* MgS (Cm, No. 8): HSE06 effective mass of electrons 0.26 m₀
* InGa4As5 (I-4m2): r2SCAN+rVV10 effective mass of electrons 0.04 m₀
* ordered Mg0.75Hg0.25Se (P-43m, No. 215): PBEsol+D3 effective mass of electrons 0.14 m₀
* In6P5As (C2, No. 5): HISS effective mass of electrons 0.09 m₀
* ordered Hg0.25Mg0.75Te (Pmm2, No. 25): HSE06 effective mass of electrons 0.17 m₀
* Hf2TiSiC4 (P3m1): vdW-DF3-opt1 effective mass of electrons 0.50 m₀
* CsHgBrI2 (P21/m, No. 11): r²SCAN effective mass of electrons 0.57 m₀
* PH4Br (P4/nmm, No. 129): r2SCAN+D3(BJ) effective mass of electrons 0.46 m₀